Simulation summary

1. surface reaction CH3CH2CH2CH2_ads → CH3CH2CH2CH_ads + H_ads on single-crystal Rh(211): harmonic transition-state theory on r2SCAN+rVV10//rev-vdW-DF2 (remark: the same calculation in rev-vdW-DF2 missed its lab check on barriers; the slab's lower magnetic state isn't used) log10 of the forward rate constant in s⁻¹ (200 °C) 10.5, log10 of the forward rate constant in s⁻¹ (300 °C) 11.0, log10 of the forward rate constant in s⁻¹ (400 °C) 11.3, log10 of the backward rate constant in s⁻¹ (300 °C, per site at unit coverages) 8.0
2. CHCCHCCCHCO* → CHCCHCCCH* + CO* on Ru(10-11): harmonic transition-state theory on RPBE//rev-vdW-DF2 log10 of the forward rate constant in s⁻¹ (200 °C) 3.8, log10 of the forward rate constant in s⁻¹ (300 °C) 5.5, log10 of the forward rate constant in s⁻¹ (400 °C) 6.7, log10 of the backward rate constant in s⁻¹ (300 °C, per site at unit coverages) 0.6
3. the reaction SiFCH3* → CH3* + SiF* on Si-terminated NbSi2(10-12): harmonic transition-state theory on rev-vdW-DF2 (remark: this method missed its lab check on barriers) log10 of the forward rate constant in s⁻¹ (200 °C) 3.3, log10 of the forward rate constant in s⁻¹ (300 °C) 4.8, log10 of the forward rate constant in s⁻¹ (400 °C) 5.8, log10 of the backward rate constant in s⁻¹ (300 °C, per site at unit coverages) 1.1
4. conversion of surface-bound cyclo[CCCH(O)CHCHCH] to cyclo[CCCCH(O)CHCH] by O adatoms, with OH* as co-product, on Mo(321): harmonic transition-state theory on rev-vdW-DF2 (remark: this method missed its lab check on barriers) log10 of the forward rate constant in s⁻¹ (200 °C, per site at unit coverages) -5.6, log10 of the forward rate constant in s⁻¹ (300 °C, per site at unit coverages) -2.4, log10 of the forward rate constant in s⁻¹ (400 °C, per site at unit coverages) -0.1, log10 of the backward rate constant in s⁻¹ (300 °C, per site at unit coverages) 3.8
5. bond scission in Ta(NH3)Cl* to give TaCl* and NH3* on the N-terminated ε-TaN(10-11) slab: harmonic transition-state theory on rev-vdW-DF2 (remark: this method missed its lab check on barriers) log10 of the forward rate constant in s⁻¹ (200 °C) 7.1, log10 of the forward rate constant in s⁻¹ (300 °C) 8.0, log10 of the forward rate constant in s⁻¹ (400 °C) 8.7, log10 of the backward rate constant in s⁻¹ (300 °C, per site at unit coverages) 4.5
6. bond cleavage in Mo(NH2)Cl* yielding Mo(NH2)* and Cl* on the Mo/N-terminated (001) facet of β-phase Mo2N: harmonic transition-state theory on r2SCAN+rVV10//rev-vdW-DF2 (remark: the same calculation in rev-vdW-DF2 missed its lab check on barriers; the program warned about an electronic state) log10 of the forward rate constant in s⁻¹ (200 °C) 6.0, log10 of the forward rate constant in s⁻¹ (300 °C) 7.2, log10 of the forward rate constant in s⁻¹ (400 °C) 8.1
7. reaction Ru(Me-amd)(CO)* → Ru(CO)* + Me-amd* on Al-terminated RuAl(100), Me-amd: N,N'-dimethylacetamidinate: harmonic transition-state theory on r2SCAN+rVV10//rev-vdW-DF2 (remark: the same calculation in rev-vdW-DF2 missed its lab check on barriers) log10 of the forward rate constant in s⁻¹ (200 °C) 4.4, log10 of the forward rate constant in s⁻¹ (300 °C) 6.0, log10 of the forward rate constant in s⁻¹ (400 °C) 7.1
8. H loss from SiHI3* to give SiI3* and H* on Si-terminated C49-TiSi2(021) (a axis shortest, b axis longest): harmonic transition-state theory on optB88-vdW//rev-vdW-DF2 (remark: the same calculation in rev-vdW-DF2 missed its lab check on barriers) log10 of the forward rate constant in s⁻¹ (200 °C) 11.8, log10 of the forward rate constant in s⁻¹ (300 °C) 11.9, log10 of the forward rate constant in s⁻¹ (400 °C) 12.0, log10 of the reaction probability per collision from the gas (300 °C) -0.1
9. surface reaction CH2CHCH2_ads → CH2CCH2_ads + H_ads on single-crystal Ir(211): harmonic transition-state theory on optB88-vdW//rev-vdW-DF2 (remark: the same calculation in rev-vdW-DF2 missed its lab check on barriers) log10 of the forward rate constant in s⁻¹ (200 °C) 5.3, log10 of the forward rate constant in s⁻¹ (300 °C) 6.6, log10 of the forward rate constant in s⁻¹ (400 °C) 7.4, log10 of the backward rate constant in s⁻¹ (300 °C, per site at unit coverages) 7.7
10. the reaction Al(acac)I* → AlI* + acac* on Al-terminated θ-CuAl2(001), acac: acetylacetonate: harmonic transition-state theory on optB88-vdW//rev-vdW-DF2 (remark: the same calculation in rev-vdW-DF2 missed its lab check on barriers; the surface itself rearranges) log10 of the forward rate constant in s⁻¹ (200 °C) 1.6, log10 of the forward rate constant in s⁻¹ (300 °C) 3.6, log10 of the forward rate constant in s⁻¹ (400 °C) 5.0, log10 of the backward rate constant in s⁻¹ (300 °C, per site at unit coverages) 7.3
11. reaction Sc(Me-amd)2* → Sc(Me-amd)* + Me-amd* on Al/Sc-terminated Al3Sc(111), Me-amd: N,N'-dimethylacetamidinate: harmonic transition-state theory on optB88-vdW//rev-vdW-DF2 (remark: the same calculation in rev-vdW-DF2 missed its lab check on barriers) log10 of the forward rate constant in s⁻¹ (200 °C) 0.1, log10 of the forward rate constant in s⁻¹ (300 °C) 2.1, log10 of the forward rate constant in s⁻¹ (400 °C) 3.5, log10 of the backward rate constant in s⁻¹ (300 °C, per site at unit coverages) 8.3